1. LaNa$_{2}$SbTe$_{2}$S$_{2}$ in #10: r2SCAN+D3(BJ)-ATM harmonic mean of the directional hole effective masses 0.469 m0
2. In$_{2}$Zn$_{5}$Te$_{4}$Se$_{4}$ in #5: DFT (r2SCAN) harmonic mean of the directional hole effective masses 0.335 m0, energy of mixing ΔE$_{mix}$ (reference states: Zn$_{5}$In$_{2}$Se$_{8}$ and Zn$_{5}$In$_{2}$Te$_{8}$, both in space group I-4m2) 19.04 meV/atom
3. Al3In2P2Sb3 in Imm2: DFT (LDA) harmonic mean of the directional hole effective masses 0.140 m0
4. NiRb$_{2}$Br$_{5}$ in #107: r2SCAN+rVV10 harmonic mean of the directional hole effective masses 1.631 m0, largest atomic spin magnetic moment 0.916 μ_B
5. BaGa2Se4 in Cccm: AM05 harmonic mean of the directional hole effective masses 0.661 m0
6. Pt$_{2}$HfS$_{6}$ in #148: HSE06+D3 (remark: doubtful) harmonic mean of the directional hole effective masses 1.279 m0
7. Al$_{2}$GaIn$_{3}$AsP$_{5}$ in #8: DFT (r2SCAN) harmonic mean of the directional hole effective masses 0.251 m0, energy of mixing ΔE$_{mix}$ (reference states: In$_{3}$GaAl$_{2}$As$_{6}$ and In$_{3}$GaAl$_{2}$P$_{6}$, both in space group Cm) 7.347 meV/atom
8. PtSnTiS$_{6}$ in #146: mTASK harmonic mean of the directional hole effective masses 1.119 m0